The (11-20) surface plane of InAlPAs (space group No. 156) (thickness t = 6.1 Å) was studied in WC, where its E_vac − E_CBM equals 4.4 eV.